* 4H-SiC (P63mc) with V on 6.25% of the Si sites (3.0×10²¹ cm⁻³), periodic array of neutral dopants, site beside 4 C (quasi-cubic), at the undoped r2SCAN lattice, no spin-orbit coupling: LAK on r2SCAN geometries (remark: not checked against measurements) mag. moment/dopant 1 μB, V local moment 0.99 μB, magnetic moment on the atoms neighboring V -0.12 μB
* Te-substituted InGaZnO4 (R3m, 11.1% of the Ga sublattice, 1.4×10²¹ cm⁻³), non-SOC calculation, crystal with distinct Ga and Zn layers, ordered array of charge-neutral dopants, local symmetry C_s, undoped lattice constants from r2SCAN: r2SCAN (remark: not checked against measurements; another form is close in energy, and other methods may prefer it) mag. moment/dopant 1 μB, Te local moment 0.49 μB, magnetic moment on the atoms neighboring Te 0.26 μB
* heavily Tl-doped 4H-SiC (P6_3mc) with 6.25% substitution on the Si sublattice (3.0×10²¹ cm⁻³), r2SCAN cell dimensions of the dopant-free crystal, periodic neutral dopants, h site 4-fold coordinated by C, local point group 3m, spin-orbit effects excluded: LAK on r2SCAN geometries (remark: not checked against measurements; another form is close in energy, and other methods may prefer it; its carriers are neither clearly free nor bound) mag. moment/dopant 0.55 μB, Tl local moment 0.07 μB, magnetic moment on the atoms neighboring Tl 0.28 μB
* Re-substituted InGaZnO4 (R3m, 11.1% of the Ga sublattice, 1.4×10²¹ cm⁻³), non-SOC calculation, crystal with distinct Ga and Zn layers, ordered array of charge-neutral dopants, local symmetry C_s, undoped lattice constants from r2SCAN: HSE06 on r2SCAN geometries (remark: not checked against measurements; another form is close in energy, and other methods may prefer it) mag. moment/dopant 4 μB, Re local moment 2.92 μB, magnetic moment on the atoms neighboring Re 0.34 μB